DFT results

With r²SCAN, we obtain for a neutral Te-site vacancy (V_Te) (next to 1 Hf and 2 Ti) in a sheet of Hf2Se2Te4Ti (vs. pure elements, 27 atoms/cell) a formation enthalpy of 2.0 eV. With GGA-PBEsol, we obtain for a neutral Mn-site vacancy (V_Mn) (site 2 of 2) in LaMn4Se8 (#166) (vs. pure elements, 26 atoms/cell) a formation enthalpy of 2.1 eV. Calculations on a neutral Mo vacancy in Mo2Si3C5 (Cm) (30-atom cell, from the pure elements) with HSE (remark: doubtful: it includes the strain energy of another functional's geometry) yield a formation enthalpy of 2.6 eV. Calculations on a neutral Se-site vacancy (V_Se) (next to 2 Cd and 2 Zn) in Cd2HgSe6Zn3 (#8) (vs. pure elements, 36 atoms/cell) with r²SCAN yield a formation enthalpy of 2.8 eV. Calculations on a neutral Cu-site vacancy (V_Cu) (3-fold site) in As4Cu4Sr3 (#164) (vs. pure elements, 33 atoms/cell) with HSE (remark: doubtful: it includes the strain energy of another functional's geometry) yield a formation enthalpy of 1.0 eV. Calculations on a neutral Al-site vacancy (V_Al) in AlF6Fe (#148) (vs. pure elements, 32 atoms/cell) with HSE yield a formation enthalpy of 16.3 eV. Calculations on a neutral O vacancy in La2BiO2 (I4/mmm) (25-atom cell, from the pure elements) with SevenNet-0 (machine-learned potential) yield a formation enthalpy of 5.2 eV. Calculations on a neutral Ge-on-Sn antisite (site 5 of 6) in Sn3GeSi (Cm) (30-atom cell, from the pure elements) with vdW-DF2 yield a formation enthalpy of 0.0 eV. With PET-OMat-S (machine-learned potential), we obtain for a neutral As vacancy (site 2 of 5) in InAl5As5Sb (Cm) (36-atom cell, from the pure elements) a formation enthalpy of 3.1 eV. Calculations on a neutral Na vacancy in CsNa2Bi (R-3m) (32-atom cell, from the pure elements) with GGA-PBEsol yield a formation enthalpy of 1.1 eV. With PET-MAD-S 1.6 (machine-learned potential), we obtain for a neutral C-site vacancy (V_C) (next to 4 Si) in C3MoSi2 (#186) (vs. pure elements, 48 atoms/cell) a formation enthalpy of 3.0 eV. Calculations on a neutral Sb-site vacancy (V_Sb) (site 1 of 4) in AsIn3Sb2 (#156) (vs. pure elements, 36 atoms/cell) with HSE (remark: doubtful: it includes the strain energy of another functional's geometry) yield a formation enthalpy of 2.7 eV. With PET-OMat-S (machine-learned potential), we obtain for a neutral Ti-site vacancy (v_Ti) in C6Ti2V3Zr (#2) (vs. pure elements, 24 atoms/cell) a formation enthalpy of 6.3 eV. Calculations on a neutral Pd-on-Cr antisite (Pd_Cr) in CrCu2Pd9 (#123) (vs. pure elements, 48 atoms/cell) with GGA-PBEsol (remark: not the ground state) yield a formation enthalpy of 0.2 eV. With r2SCAN+rVV10, we obtain for a neutral Fe vacancy (site 2 of 2) in LaFe2Si (R3m) (32-atom cell, from the pure elements) a formation enthalpy of 0.9 eV. With r2SCAN+D3(BJ)-ATM, we obtain for a neutral Lu-site vacancy (V_Lu) (site 2 of 2) in Lu2O6ScY (#146) (vs. pure elements, 30 atoms/cell) a formation enthalpy of 14.4 eV. Calculations on a neutral Hf-site vacancy (V_Hf) (next to 3 S, 2 Se and 1 Te) in Hf3S2SeTe3 (#8) (vs. pure elements, 27 atoms/cell) with r2SCAN+D3(BJ) (remark: doubtful: the cell, or its vacuum, may be too small for this result) yield a formation enthalpy of 5.8 eV. With HSE, we obtain for a neutral Ge vacancy in GaGeSb (P-3m1) (24-atom cell, from the pure elements) (remark: doubtful: it includes the strain energy of another functional's geometry) a formation enthalpy of 2.3 eV. Calculations on a neutral Ti vacancy (site 4 of 5) in Zr2Ti6Si7Ge (Cm) (32-atom cell, from the pure elements) with r2SCAN+SOC (remark: doubtful: it includes the strain energy of another functional's geometry) yield a formation enthalpy of 3.4 eV. Calculations on a neutral Li interstitial in B5N4P (Imm2) (70-atom cell, from the pure elements) with HSE (remark: doubtful: it includes the strain energy of another functional's geometry) yield a formation enthalpy of 5.3 eV. With r²SCAN, we obtain for a neutral Hf-site vacancy (V_Hf) (site 3 of 3) in C7Hf5Ti2 (#2) (vs. pure elements, 42 atoms/cell) a formation enthalpy of 9.3 eV. With PET-OMat-S (machine-learned potential), we obtain for a neutral Mg-site vacancy (V_Mg) (site 2 of 3) in In6Mg6Sr (#12) (vs. pure elements, 26 atoms/cell) a formation enthalpy of 0.5 eV. With PET-OMAD-S (machine-learned potential), we obtain for a neutral Ca-on-Ru antisite (Ca_Ru) in C2CaRu2 (#139) (vs. pure elements, 25 atoms/cell) (remark: doubtful) a formation enthalpy of 1.5 eV. Calculations on a neutral Ti vacancy (next to 6 Mo, 6 Nb and 2 Ti) in Ti5Nb5Mo2 (C2/m) (36-atom cell, from the pure elements) with r²SCAN yield a formation enthalpy of 3.0 eV. Calculations on a neutral Rh-site vacancy (V_Rh) in Au2RhY (#123) (vs. pure elements, 32 atoms/cell) with GGA-PBEsol yield a formation enthalpy of 1.5 eV. With r2SCAN+SOC, we obtain for a neutral Zr vacancy (site 1 of 2) in Zr2TaWC4 (P2/m) (32-atom cell, from the pure elements) (remark: doubtful: it includes the strain energy of another functional's geometry) a formation enthalpy of 5.4 eV. With HSE, we obtain for a neutral Si vacancy (site 2 of 6) in SnSi6C2Ge5 (P1) (28-atom cell, from the pure elements) (remark: doubtful: it includes the strain energy of another functional's geometry) a formation enthalpy of 1.4 eV. Calculations on a neutral In interstitial (In_i) in C2InSnY4 (#187) (vs. pure elements, 32 atoms/cell) with GGA-PBEsol (remark: doubtful: a reported test of magnetic order or of stability may not show what is said of it) yield a formation enthalpy of -0.7 eV. Calculations on a neutral Pt-site vacancy (V_Pt) (site 4 of 4) in Pt9Sc2Y (#123) (vs. pure elements, 24 atoms/cell) with TM (remark: doubtful: it includes the strain energy of another functional's geometry) yield a formation enthalpy of 2.0 eV. With PET-OMat-S (machine-learned potential), we obtain for a neutral Se-on-Sn antisite (Se_Sn) (site 1 of 3) in Ge5Se2Sn3Te6 (#8) (vs. pure elements, 48 atoms/cell) a formation enthalpy of 1.1 eV. Calculations on a neutral F interstitial (F_i) in CrF6InSc (#5) (vs. pure elements, 27 atoms/cell) with LDA (remark: doubtful: it includes the strain energy of another functional's geometry) yield a formation enthalpy of -4.0 eV. With optPBE-vdW, we obtain for a neutral As-on-B antisite in Al2BAs3 (I-4m2) (30-atom cell, from the pure elements) (remark: doubtful: it includes the strain energy of another functional's geometry) a formation enthalpy of 0.3 eV.